Simulation summary

According to rSCAN, cubic HfAuAl intermetallic (space group F4̄3m) has a harmonic average of the effective mass of holes over crystal directions of 0.943 mₑ.

According to HLE17, rhombohedral Al₃In₂P₂As₃ (space group R3m) has a harmonic average of the effective mass of holes over crystal directions of 0.285 mₑ.

At the PBEsol+D3(BJ) level, tetragonal ordered MgS₀.₂Te₀.₈ (space group I4̄m2) shows a harmonic average of the effective mass of holes over crystal directions of 0.493 mₑ, a Voigt–Reuss–Hill shear modulus of 11.28 GPa, an isotropic Young's modulus in the Voigt–Reuss–Hill (VRH) scheme of 31.08 GPa, an elastic modulus C11 of 64.99 GPa and an elastic modulus C12 of 33.11 GPa.

At the SCAN level, tetragonal Li₅PSe (space group P4/mmm) (remark: doubtful) shows a harmonic average of the effective mass of holes over crystal directions of 0.480 mₑ.

According to rSCAN, RbKCa2As2 (space group P4mm) has a harmonic average of the effective mass of holes over crystal directions of 1.157 mₑ.

According to r²SCAN-L, monoclinic Sn₃S₂BrCl (space group Cm) has a harmonic average of the effective mass of holes over crystal directions of 0.266 mₑ.

According to AM05, Cd2Zn6S5Se3 (space group P3m1) has a harmonic average of the effective mass of holes over crystal directions of 0.395 mₑ.

According to BLYP, monoclinic Cs₂PbZn₂S₄ (cesium lead zinc sulfide) (space group C2/m) has a harmonic average of the effective mass of holes over crystal directions of 1.206 mₑ.

According to rMGGAC, CsZnAs (space group P-6m2) (remark: doubtful) has a harmonic average of the effective mass of holes over crystal directions of 0.255 mₑ.

According to r2SCAN, trigonal CsScCdCl₆ (cesium scandium cadmium chloride) (space group P312) (remark: doubtful) has a harmonic average of the effective mass of holes over crystal directions of 6.642 mₑ.

According to r2SCAN, monoclinic GaAlPSb (space group Cc) has a harmonic average of the effective mass of holes over crystal directions of 0.234 mₑ, a highest phonon frequency at q = 0 for the cell used in the calculation of 425.4 cm-1 and a mixing energy relative to Al₂PSb and Ga₂PSb in the I4̄2d structure of 3.359 meV atom⁻¹.

At the r2SCAN level, KCdP (space group P63/mmc) shows a harmonic average of the effective mass of holes over crystal directions of 0.140 mₑ.

According to HSE06, triclinic NbV₃O₁₀ (niobium vanadium oxide) (space group P1) (remark: doubtful) has a harmonic average of the effective mass of holes over crystal directions of 5.723 mₑ.

According to r2SCAN, trigonal Ag₃AlGa₂S₆ (silver aluminum gallium sulfide) (space group P31m) (remark: doubtful) has a harmonic average of the effective mass of holes over crystal directions of 0.604 mₑ.

According to TASK, Zn4SbPN6 (space group Cm) has a harmonic average of the effective mass of holes over crystal directions of 0.852 mₑ.

According to PBEsol, Li2BaSiO4 (space group I-42m) (remark: doubtful) has a harmonic average of the effective mass of holes over crystal directions of 1.184 mₑ.